We ran optB86b-vdW on r²SCAN geometries on Ru interstitial migration in tantalum (Ta) (P4_2/mnm) (remark: not checked against measurements; activation energies built on it missed their lab check) and found that its migration barrier (along [001]) is 1.22 eV and its migration barrier (in all three dimensions) is 1.30 eV.
We ran scalar-relativistic r²SCAN on an isolated pair of neutral Pd and Re atoms (lowest electronic state found, spin-unrestricted) and found that its net number of unpaired spins (1.8 Å apart) is 5, its net number of unpaired spins (2 Å apart) is 5 and its net number of unpaired spins (2.2 Å apart) is 5.
We ran r2SCAN meta-GGA on a Zn atom (neighbours O at 1.93, 1.95, 1.97 and 2.11 Å; nearest metal Ga at 2.87 Å; 2.52 Å from the defect) at interstitial H (charge +1; as a hydroxyl; nearest metals Zn at 2.5 Å, Zn at 2.5 Å, In at 2.6 Å, In at 2.8 Å and In at 3.1 Å) in am-InGaZnO4 (remark: not checked against measurements; a learned potential made the glass; includes a lasting rearrangement of the glass; without the cell's charged background, about 0.2 eV higher per unit of positive charge; with the core hole its sign may differ) and found that its initial-state Zn 1s binding-energy shift (relative to its element's mean in the defect-free film) is 0.10 eV and its initial-state Zn 1s binding-energy shift (relative to the same atom without the defect) is -0.43 eV.
When one Ar atom in amorphous phosphosilicate with a 1:8 phosphorus-to-silicon atom ratio (represented by Si32P4O74) is calculated with r²SCAN on r²SCAN+rVV10 geometries (remark: not checked against measurements; the glass is a bond-switching model), the barrier to permeation (highest point of the easiest path through the glass, relative to the free gas, median over 5 cells) is 1.27 eV and the barrier to diffusion (highest point of the easiest path through the glass, relative to the lowest site, median over 5 cells) is 1.32 eV.
We ran B2GP-PLYP-D3(BJ)//ωB97X-D3(BJ) on the gas-phase ion-pair formation e⁻ + GeCl4(NHMe2) → GeCl4⁻ + HNMe2⁺ + e⁻ (remark: not checked against measurements) and found that its thermochemical threshold energy at 0 K is 6.69 eV.
We ran HSE06 ΔSCF on r²SCAN+rVV10 geometries on a surface O atom (bonded to Si, and to Si of the adsorbate; accepting an H bond from O; 0.2 Å below the adsorbate-free surface's top heavy atom) beside the adsorbed product of the step O-H* + SiMe3(NMe2) → O-SiMe3* + HNMe2 on α-quartz SiO2(10-10) with 7.6 vicinal silanols per nm² (adsorbed at an areal density of 0.76/nm²) (remark: its lab check passed, but had no case like this; the product may have lower forms) and found that its core-level O 1s binding energy (from the vacuum level of the adsorbate-free surface, calibrated to one measured line) is 537.75 eV and its core-level O 1s binding-energy shift (relative to the substrate's own line) is -0.34 eV.
When the reaction [C6H4N3]* + MoCl5 → Cl* + [C6H4N3]MoCl4 at a full inhibitor layer of benzotriazole (bound by benzotriazole + OH* → C6H4N3* + H2O; 3.6 per nm²), less one molecule per cell, on amorphous Al2O3 with 7.2 OH/nm² (at a gas pressure of 10 Pa, in a 1.11 nm² simulation cell) is calculated with transition-state theory on r²SCAN+rVV10 (remark: not checked against measurements; from a constrained structure, not a true saddle; one patch of a glass that a learned potential made; the slab has a lower form; the true top may be higher; with estimated vibrations), the log10 of the prefactor of the reaction from the adsorbed state in s⁻¹ (400 °C) is 13.2 and the log10 of the rate constant of the reaction from the adsorbed state in s⁻¹ (400 °C) is 1.0.
We ran ωB97M-V//r²SCAN+rVV10 on the etch step (*Si)2SiF2 + H2O(g) → (*Si)SiF2(OH) + *SiH (H2O breaking the Si-Si back bond; once the site has reacted with 1 HF) on Si(100)-(2×1) slab fully H-capped at the dimers, one H per dimer atom (1.18 nm² supercell) (remark: not checked against measurements) and found that its adsorption energy before reaction (negative if bound) is -0.27 eV and its reaction energy (from the separated reactants to the product) is -0.94 eV.
When an ordered monolayer of the phosphonic acid C11H25O3P (R-PO(OH)2 → RPO3H* + ½ H2, R = undecyl) on bare Ru(0001) (3.97 molecules per nm², 1 per cell) is calculated with BEEF-vdW on rev-vdW-DF2 geometries (remark: not checked against measurements), the reaction energy per molecule (from the uncoated surface and the gas, negative if favourable) is -2.20 eV and the work function of the uncoated surface is 5.23 eV.
When the reaction RuH2(PF3)* → RuH2* + PF3* on Al-terminated RuAl(100) is calculated with optB88-vdW//rev-vdW-DF2 (remark: the same calculation in rev-vdW-DF2 missed its lab check), the activation barrier from the adsorbed reactant is 1.64 eV.
We ran HSE06-D3(BJ)//r²SCAN+rVV10 on the reaction Ru(EtCp)2 → Ru(EtCp)* + EtCp* (Ru(EtCp)2 = bis(ethylcyclopentadienyl)ruthenium) on wurtzite CoO(0001) with 5.7 bridging OH per nm² (a model of cobalt's native oxide) (1.40 nm² cell) (remark: r2SCAN+rVV10 missed its lab check on barriers; a lower path may exist; the saddle covers only part of the step) and found that its activation barrier (from the adsorbed state) is 2.61 eV and its transition-state energy (relative to the separated reactants) is 1.61 eV.
We ran r2SCAN meta-GGA on interstitial O in amorphous In-Ga-Zn oxide (In:Ga:Zn = 3:2:1) (at a site where it rests at charge 0 as a peroxide ion, with O bonded to Ga at 1.89 Å, Ga at 2.06 Å, and O bonded to Ga at 2.08 Å, In at 2.15 Å, In at 2.34 Å) (remark: a learned potential made the glass; not checked against measurements, and a related check on crystals missed; one site in one model) and found that its transition level above valence band (0/-2) is 0.97 eV.
We ran r²SCAN-D4//ωB97X-D3(BJ) on the gas-phase dissociation VOF2 → VOF + F (remark: not checked against measurements) and found that its bond dissociation energy at 0 K is 6.05 eV.
We ran r²SCAN-D4//ωB97X-D3(BJ) on dissociative electron ionisation of an isolated Si(SiH3)F2 molecule into Si(SiH3)F⁺, atomic fluorine and 2 outgoing electrons (remark: not checked against measurements) and found that its thermochemical threshold energy at 0 K is 13.72 eV.
We ran ωB97X-D3(BJ) on gaseous Se(vinyl) (name: vinylselenium) and found that its zero-point energy is 1.140 eV, its lowest harmonic wavenumber is 348 cm-1 and its highest harmonic wavenumber is 3255 cm-1.
When Te-site C in free-standing GaTe single layer is calculated with rev-vdW-DF2 (remark: a lower bound, as the guest's own compounds aren't counted; not checked against measurements), the formation energy when neutral (Ga-rich, with C from graphite) is 3.16 eV and the formation energy when neutral (Te-rich, with C from graphite) is 3.74 eV.